DFT results

| Compound | Symmetry | System | Method | Remark | Result |
|---|---|---|---|---|---|
| Au₄Ag₅(110) surface | I4/mmm | 6.1 Å thick layer | WC | doubtful: the k-mesh, or the interpolation on it, may be too coarse | D(E) averaged from about 0.2 eV below to about 0.2 eV above EF 0.324 states/eV per atom |
| V₃SiC(110) surface | Cmcm | 11.5 Å thick layer | r2SCAN+rVV10 | - | D(E) averaged from about 0.2 eV below to about 0.2 eV above EF 0.667 states/eV per atom |
| Fe₂PtPdNi₂ | P4/mmm | - | DFT-r2SCAN | - | D(E) averaged from about 0.2 eV below to about 0.2 eV above EF 0.927 states/eV per atom; electron spin polarization in an energy window around EF -65.34 %; max. atomic spin moment ms 3.177 Bohr magnetons |
| Sc₄PS₄ | I4/m | - | DFT-PBEsol | - | D(E) averaged from about 0.2 eV below to about 0.2 eV above EF 0.258 states/eV per atom; VRH shear modulus G 54.94 GPa; E_VRH 134.6 GPa; C11 172.9 GPa; C12 27.67 GPa; C13 32.02 GPa |